Computed values

Formula & Theory & net adsorbate charge (Bader partitioning of the electron density) [e] & ΔΦ upon adsorption (1 adsorbate per 1.35 nm²) [eV] & Largest harmonic frequency of the adsorbed species [cm^-1] \\
\hline
Ru(10$\bar{1}$5) with adsorbed CN & rev-vdW-DF2 & -0.95 & 0.09 & 1202 \\